Relaxed structures from a DFT study of these cases:
- a 2-atom Re cluster on 4H-SiC(0001), with one H on each top Si atom
- a single Re adatom on 4H-SiC(0001), with one H on each top Si atom
- a 3-atom Re cluster on 4H-SiC(0001), with one H on each top Si atom

They can include metastable forms and reference structures, such as a clean host or a free molecule. Learned potentials proposed many of the starting structures, and made any amorphous part.

A slab (C48H24Re3Si48, net moment 1 μB), relaxed in r2SCAN+rVV10 with the first 36 atoms held:
123
Lattice="10.6518 0 0 -5.3259 9.2248 0 0 0 29.3" pbc="T T F"
H 0 0 2
H 5.326 0 2
H 2.663 1.537 2
H 7.989 1.537 2
H 0 3.075 2
H 5.326 3.075 2
H -2.663 4.612 2
H 2.663 4.612 2
H 0 6.15 2
H 5.326 6.15 2
H -2.663 7.687 2
H 2.663 7.687 2
C 0 0 3.098
C 5.326 0 3.098
C 2.663 1.537 3.098
C 7.989 1.537 3.098
C 0 3.075 3.098
C 5.326 3.075 3.098
C -2.663 4.612 3.098
C 2.663 4.612 3.098
C 0 6.15 3.098
C 5.326 6.15 3.098
C -2.663 7.687 3.098
C 2.663 7.687 3.098
Si 3.551 0 3.729
Si 8.876 0 3.729
Si 0.888 1.537 3.729
Si 6.214 1.537 3.729
Si -1.775 3.075 3.729
Si 3.551 3.075 3.729
Si 0.888 4.612 3.729
Si 6.214 4.612 3.729
Si -1.775 6.15 3.729
Si 3.551 6.15 3.729
Si -4.438 7.687 3.729
Si 0.888 7.687 3.729
C 3.55 0 5.614
C 8.874 0.001 5.617
C 0.887 1.537 5.617
C 6.214 1.54 5.614
C -1.775 3.078 5.618
C 3.551 3.074 5.619
C 0.891 4.609 5.616
C 6.215 4.613 5.62
C 3.553 6.148 5.618
C -1.776 6.15 5.619
C 0.889 7.685 5.613
C 6.211 7.687 5.616
Si 5.328 0 6.234
Si 10.65 0 6.246
Si 2.662 1.536 6.247
Si 7.988 1.542 6.245
Si 0.001 3.075 6.246
Si 5.327 3.075 6.248
Si 2.665 4.611 6.25
Si 0.003 6.145 6.239
Si 5.328 6.149 6.25
Si -2.667 7.69 6.244
Si 2.664 7.685 6.243
Si -2.663 4.614 6.252
C 5.332 -0.001 8.108
C 10.648 0.001 8.128
C 2.662 1.536 8.131
C 7.988 1.545 8.128
C 0.001 3.075 8.13
C 5.325 3.074 8.136
C -2.664 4.616 8.144
C 2.666 4.611 8.14
C 0.004 6.143 8.121
C 5.33 6.148 8.137
C -2.669 7.693 8.126
C 2.665 7.683 8.126
Si -0.886 7.689 8.722
Si 1.769 0.005 8.773
Si 7.109 0 8.752
Si -0.889 1.54 8.763
Si 4.44 1.524 8.753
Si 1.775 3.072 8.772
Si 7.098 3.077 8.776
Si -0.887 4.61 8.766
Si 4.441 4.613 8.775
Si 1.777 6.149 8.766
Si -3.548 6.16 8.781
Si 4.439 7.686 8.765
C -0.891 1.546 10.65
C 4.47 1.521 10.611
C -0.862 7.673 10.578
C 1.818 9.223 10.634
C 1.763 0.015 10.672
C 1.766 3.082 10.662
C 7.095 3.084 10.684
C -0.89 4.609 10.675
C 4.438 4.62 10.684
C 1.78 6.147 10.672
C -3.546 6.167 10.684
C 4.442 7.683 10.653
Si 5.3 3.063 11.233
Si -0.005 6.156 11.202
Si 10.638 0.005 11.279
Si 7.995 1.538 11.284
Si 2.657 1.557 11.314
Si -0.001 3.068 11.284
Si -2.667 4.627 11.302
Si 2.659 4.601 11.307
Si 5.331 6.164 11.295
Si -2.646 7.717 11.303
Si 2.677 7.69 11.282
Si 0.07 9.192 11.254
H 10.584 0.008 12.762
H 8.005 1.519 12.772
H -0.006 3.061 12.775
H -2.66 4.616 12.792
H 2.639 4.63 12.793
H 5.32 6.17 12.785
H -0.063 6.293 12.788
H 2.676 7.698 12.77
H 5.456 2.781 12.86
Re 4.277 1.344 12.961
Re -1.092 8.006 13.097
H -3.767 8.978 14.357
Re 3.206 0.032 14.642
H 3.898 1.781 14.641
H -1.058 8.954 15.905

A slab (C48H24Re3Si48, net moment 1 μB), relaxed in PBEsol with the first 36 atoms held:
123
Lattice="10.6518 0 0 -5.3259 9.2248 0 0 0 29.3" pbc="T T F"
H 0 0 2
H 5.326 0 2
H 2.663 1.537 2
H 7.989 1.537 2
H 0 3.075 2
H 5.326 3.075 2
H -2.663 4.612 2
H 2.663 4.612 2
H 0 6.15 2
H 5.326 6.15 2
H -2.663 7.687 2
H 2.663 7.687 2
C 0 0 3.098
C 5.326 0 3.098
C 2.663 1.537 3.098
C 7.989 1.537 3.098
C 0 3.075 3.098
C 5.326 3.075 3.098
C -2.663 4.612 3.098
C 2.663 4.612 3.098
C 0 6.15 3.098
C 5.326 6.15 3.098
C -2.663 7.687 3.098
C 2.663 7.687 3.098
Si 3.551 0 3.729
Si 8.876 0 3.729
Si 0.888 1.537 3.729
Si 6.214 1.537 3.729
Si -1.775 3.075 3.729
Si 3.551 3.075 3.729
Si 0.888 4.612 3.729
Si 6.214 4.612 3.729
Si -1.775 6.15 3.729
Si 3.551 6.15 3.729
Si -4.438 7.687 3.729
Si 0.888 7.687 3.729
C 3.55 0 5.615
C 8.874 0.001 5.618
C 0.886 1.537 5.618
C 6.215 1.541 5.614
C -1.775 3.079 5.619
C 3.551 3.074 5.62
C 0.892 4.609 5.617
C 6.216 4.613 5.62
C 3.553 6.147 5.619
C -1.776 6.15 5.62
C 0.889 7.684 5.613
C 6.21 7.687 5.617
Si 5.328 0.001 6.233
Si 10.649 0 6.248
Si 2.661 1.536 6.247
Si 7.988 1.543 6.246
Si 0 3.075 6.249
Si 5.327 3.076 6.249
Si 0.003 6.145 6.241
Si -2.668 7.689 6.244
Si 2.664 7.684 6.245
Si -2.663 4.614 6.256
Si 2.666 4.611 6.253
Si 5.328 6.149 6.253
C 5.332 0 8.108
C 10.646 0.001 8.131
C 2.661 1.536 8.133
C 7.987 1.547 8.13
C 0 3.076 8.135
C 5.326 3.075 8.137
C 2.666 4.611 8.146
C 0.004 6.141 8.123
C 5.33 6.148 8.141
C -2.67 7.693 8.127
C 2.665 7.681 8.128
C -2.664 4.617 8.15
Si 7.111 0 8.749
Si -0.887 7.688 8.719
Si 1.767 0.004 8.774
Si 4.441 1.527 8.751
Si 9.762 1.54 8.768
Si 1.774 3.072 8.776
Si 7.097 3.078 8.783
Si -0.887 4.612 8.774
Si 4.441 4.612 8.782
Si 1.776 6.149 8.773
Si -3.548 6.161 8.787
Si 4.439 7.686 8.77
C 7.146 -0.001 10.63
C 4.466 1.521 10.612
C -0.865 7.675 10.576
C 1.759 0.012 10.672
C -0.893 1.546 10.656
C 1.765 3.08 10.668
C 7.091 3.086 10.694
C -0.891 4.611 10.687
C 4.439 4.619 10.693
C 1.777 6.146 10.681
C -3.546 6.17 10.691
C 4.44 7.683 10.659
Si -0.011 6.163 11.215
Si 0.07 9.194 11.224
Si 10.635 0.005 11.286
Si 2.653 1.549 11.305
Si 7.991 1.538 11.291
Si -0.002 3.067 11.293
Si 5.296 3.06 11.252
Si -2.669 4.63 11.312
Si 2.66 4.598 11.316
Si 5.33 6.165 11.302
Si -2.646 7.721 11.314
Si 2.673 7.691 11.287
H 10.596 0.007 12.784
H 7.995 1.51 12.792
H -0.006 3.057 12.796
H -2.662 4.62 12.815
H 2.642 4.618 12.815
H 5.317 6.175 12.804
H -0.038 6.338 12.827
H 2.666 7.709 12.789
H 5.513 2.705 12.91
Re 4.286 1.338 12.956
Re -1.078 8.025 13.087
H -3.739 9.027 14.34
H 3.779 1.857 14.569
Re 3.241 0.035 14.661
H -1.008 8.982 15.932

A slab (C48H24Re3Si48, net moment 1 μB), relaxed in rev-vdW-DF2 with the first 36 atoms held:
123
Lattice="10.6518 0 0 -5.3259 9.2248 0 0 0 29.3" pbc="T T F"
H 0 0 2
H 5.326 0 2
H 2.663 1.537 2
H 7.989 1.537 2
H 0 3.075 2
H 5.326 3.075 2
H -2.663 4.612 2
H 2.663 4.612 2
H 0 6.15 2
H 5.326 6.15 2
H -2.663 7.687 2
H 2.663 7.687 2
C 0 0 3.098
C 5.326 0 3.098
C 2.663 1.537 3.098
C 7.989 1.537 3.098
C 0 3.075 3.098
C 5.326 3.075 3.098
C -2.663 4.612 3.098
C 2.663 4.612 3.098
C 0 6.15 3.098
C 5.326 6.15 3.098
C -2.663 7.687 3.098
C 2.663 7.687 3.098
Si 3.551 0 3.729
Si 8.876 0 3.729
Si 0.888 1.537 3.729
Si 6.214 1.537 3.729
Si -1.775 3.075 3.729
Si 3.551 3.075 3.729
Si 0.888 4.612 3.729
Si 6.214 4.612 3.729
Si -1.775 6.15 3.729
Si 3.551 6.15 3.729
Si -4.438 7.687 3.729
Si 0.888 7.687 3.729
C 3.55 0 5.622
C 8.874 0.001 5.625
C 0.886 1.537 5.624
C 6.215 1.54 5.62
C -1.775 3.078 5.626
C 3.551 3.074 5.627
C 0.892 4.609 5.623
C 6.216 4.614 5.626
C 3.553 6.147 5.627
C -1.776 6.15 5.626
C 0.889 7.684 5.62
C 6.21 7.687 5.623
Si 5.329 0.001 6.246
Si 10.65 0 6.261
Si 2.661 1.535 6.259
Si 7.988 1.541 6.259
Si 0 3.075 6.262
Si 5.328 3.078 6.259
Si -2.663 4.615 6.267
Si 2.666 4.611 6.265
Si 0.003 6.144 6.253
Si 5.328 6.149 6.266
Si -2.668 7.689 6.257
Si 2.664 7.684 6.258
C 5.331 0.001 8.127
C 10.648 0 8.15
C 7.987 1.544 8.15
C 0.004 6.141 8.14
C -2.669 7.691 8.144
C 2.664 7.682 8.148
C 2.66 1.535 8.15
C 0.001 3.076 8.153
C 5.327 3.078 8.152
C -2.664 4.617 8.167
C 2.666 4.61 8.164
C 5.33 6.148 8.161
Si -0.887 7.688 8.742
Si 1.769 0 8.799
Si 7.107 0 8.779
Si -0.889 1.539 8.791
Si 4.44 1.531 8.765
Si 1.775 3.071 8.801
Si 7.099 3.077 8.802
Si -0.887 4.611 8.796
Si 4.441 4.613 8.804
Si 1.776 6.149 8.794
Si -3.547 6.16 8.813
Si 4.438 7.686 8.793
C 4.463 1.533 10.635
C -0.867 7.677 10.603
C 1.762 0.004 10.704
C -0.892 1.545 10.684
C 1.768 3.075 10.702
C 7.097 3.082 10.717
C -0.89 4.61 10.713
C 4.439 4.617 10.724
C 1.776 6.146 10.708
C -3.544 6.168 10.725
C 4.438 7.682 10.688
C 1.806 9.223 10.671
Si -0.012 6.164 11.249
Si 10.636 0.003 11.321
Si 2.66 1.537 11.337
Si 7.992 1.534 11.327
Si -0.002 3.067 11.33
Si 5.307 3.062 11.277
Si -2.667 4.626 11.347
Si 2.658 4.6 11.35
Si 5.331 6.164 11.341
Si 2.671 7.69 11.322
Si 0.044 9.204 11.276
Si -2.636 7.718 11.367
H 10.58 0.007 12.812
H 8.005 1.517 12.824
H -0.01 3.06 12.829
H 2.638 4.628 12.846
H 7.991 4.607 12.846
H 5.316 6.172 12.84
H -0.057 6.318 12.838
H 2.668 7.699 12.821
H 5.432 2.813 12.908
Re 4.234 1.335 13.065
Re -1.117 8.052 13.213
H -3.842 9.143 14.401
H 3.509 1.964 14.544
Re 3.146 0.054 14.76
H -1.168 9.094 16.114
